According to DFT-HSE06, BeLiB$_5$As (space group No. 64) has a theoretical band gap of 3.15 eV. According to DD-r²SCANH with spin-orbit coupling, Ac$_3$SiN$_4$F (space group No. 140) has a theoretical band gap of 2.94 eV. At the DFT-r2SCAN level, CoFeB (space group No. 46) shows a theoretical band gap of 0.00 eV. According to HSEsol, Ag15PbZnGa8Al7Se32 (space group P-4) has a theoretical band gap of 0.83 eV.